WMoTe4 (P-6m2, No. 187)
functional: HSE06 hybrid DFT
theoretical lowest direct bandgap: 1.27 eV